We ran r²SCAN+rVV10 on AuGaLa2Se5 (No. 36) and found that its enthalpy of formation is -1.44 eV per atom.